First-principles data

[r2SCAN] WC-type molybdenum monophosphide, (0001) biaxial strain, ε = +1.5%: average DOS within approximately ±0.2 eV of the Fermi level = 0.418 states/eV per atom, avg. Fermi velocity vF = 5.857 10⁵ m/s, Drude plasma energy ħω_p averaged over directions = 5.327 eV, intraband plasma energy for polarisation parallel to the basal plane = 5.077 eV, intraband plasma energy for polarisation parallel to the c axis = 5.793 eV, direction-averaged ρλ = 11.49 10⁻¹⁶ Ω m²
[PBEsol] CsNa2LaCl6 [R3]: static dielectric constant = 7